Simulation summary

the reaction ScCp3(g) + 3 Al(CH3CH(CH2)CH3)3(g) → Al3Sc(s) + 3 CpH(g) + 3 CH3CH(CH3)CH3(g) + 6 CH3C(CH2)CH3(g) was studied in RPBE//rev-vdW-DF2 (remark: this method missed its lab check, putting depositions too far uphill), where its ΔEel for the reaction equals 0.87 eV, its free energy of reaction, ΔGr, at 200 °C and a partial pressure of 1 bar for each gas equals -5.53 eV, its free energy of reaction, ΔGr, at 300 °C and a partial pressure of 1 bar for each gas equals -6.77 eV and its free energy of reaction, ΔGr, at 400 °C and a partial pressure of 1 bar for each gas equals -7.98 eV.
Within ωB97M-V//ωB97X-D3(BJ), the gas-phase dissociative electron attachment e⁻ + RuMeCl2 → RuCl2 + CH3⁻ (remark: not checked against measurements) is found to have a thermodynamic energy threshold E_thr at 0 K of 1.79 eV.
The reaction N-H* + SiMe2(NMe2)2 → N-SiMe2(NMe2)* + HNMe2 (SiMe2(NMe2)2 = bis(dimethylamino)dimethylsilane) on AlN(0001) with three NH2 and one NH3 per four surface Al atoms (cell footprint 1.00 nm², gas pressure set to 10 Pa) was studied in transition-state theory on rev-vdW-DF2//r2SCAN+rVV10 (remark: not checked against measurements; includes a surface proton's move; the polar slab has an unscreened field), where its Arrhenius activation energy for desorption of the gaseous product at 250 °C equals 0.36 eV and its log10 of the desorption rate constant of the gaseous product in s⁻¹ at 250 °C equals 12.4.
Within r2SCAN-D4//ωB97X-D3(BJ), the gas-phase dissociative ionization e⁻ + BuPO3H2 → nBu + PO(OH)2⁺ + 2 e⁻ (parent molecule: butylphosphonic acid) (remark: not checked against measurements) is found to have a thermodynamic energy threshold E_thr at 0 K of 11.70 eV.
An O atom (bonded to 2 In and 1 Ga; 3.76 Å from the defect) at interstitial H (charge +1; as a hydroxyl; nearest metals Ga at 2.3 Å, Ga at 2.3 Å, Zn at 2.5 Å, In at 2.9 Å and In at 3.0 Å) in amorphous InGaZnO4 of low density (5.53 g/cm³) was studied in HSE06 on r2SCAN geometries (remark: such values missed their lab check; a learned potential made the glass; includes a lasting rearrangement of the glass), where its ¹⁷O NMR quadrupolar coupling parameter C_Q equals 5.76 MHz.
OH/H-terminated Si(100)-(2×1), one OH and one H per dimer with the OH all on one side of the row, with 2.5 OH per nm² replaced by Cl (1.18 nm² supercell) was studied in r2SCAN+rVV10 (remark: this method missed its lab check on level shifts), where its valence band maximum of the slab's upper half relative to vacuum equals -5.67 eV and its LUMO level of the upper half of the slab relative to vacuum equals -4.30 eV.
The Fe_Si defect in 4H-SiC (4H polytype, charge 0, spin 2, on the hexagonal site of Si, about Cs symmetry, nucleus: Si with 4 C at 1.86 to 1.89 Å, 3.09 Å from the atom with the most spin, the higher in isotropic coupling's size of 2 such) was studied in DD-PBE0 on HSE06 geometries, where its spin-up minus spin-down electron count in the atom's Voronoi cell equals 0.024 electrons.
the (10-10) 180° domain wall in wurtzite Al0.833Mg0.083Ti0.083N (zigzag-type IDB*, one random solid-solution snapshot, N = 216 sites) was studied in LDA on r2SCAN+rVV10 geometries (remark: not checked against measurements; the path didn't fully converge), where its average domain wall migration barrier per unit area for a one-step advance of a flat wall equals 369 mJ/m².
The reaction Mo(NtBu)2(NMe2)2 → Mo(NtBu)2(NMe2)* + NMe2* (Mo(NtBu)2(NMe2)2 = bis(tert-butylimido)bis(dimethylamido)molybdenum) at a full inhibitor layer of aniline (bound by aniline → C6H6N* + ½ H2; 2.0 per nm²), less one molecule per cell, on bare tungsten(110) (cell footprint 1.48 nm², gas pressure set to 10 Pa) was studied in transition-state theory on optB88-vdW//r2SCAN+rVV10 (remark: not checked against measurements; with estimated vibrations), where its activation energy of the reaction from the adsorbed state, from the local Arrhenius slope at 250 °C equals 0.48 eV, its lg(k/s⁻¹) for the reaction starting from the adsorbed state, 250 °C equals 8.5, its log10 of the reverse rate constant in s⁻¹ at 250 °C equals 3.3 and its lg of the reactive collision probability at the surface at 250 °C equals 0.0.
Within ωB97X-D3(BJ), the gas-phase reaction MoO2Br2 + Si(NH2)4 → MoO2(NHSi(NH2)3)Br + HBr (second reactant: a molecular model of an amino group; surface modeled: silicon nitride) (remark: the new group bends back onto the metal, which a surface may not allow) is found to have a length of the new molybdenum–nitrogen bond in the first reaction product of 1.96 Å, a Mayer bond index for the Mo-N bond formed in the first product of 0.96 and a Hirshfeld atomic charge of molybdenum in product 1 of 0.85 e.
Within LDA on r2SCAN geometries, the laterally shifted antiphase boundary on (110) in beryllium selenide (BeSe) in F-43m (with an in-plane translation away from the ideal structure) (remark: not checked against measurements) is found to have a fault energy per unit area of 705 mJ/m².
Within harmonic transition-state theory on RPBE//rev-vdW-DF2, the reaction Co(tmeda)Cl2* + AlH3* → Co(tmeda)Cl* + AlH3Cl* on Al/Co-terminated CoAl(110) (tmeda: tetramethylethylenediamine) (remark: only an estimate, as no saddle converged; further bonds break past the saddle) is found to have a log10 of the site-normalized backward rate constant in s⁻¹ at unit coverages, 300 °C of 3.6.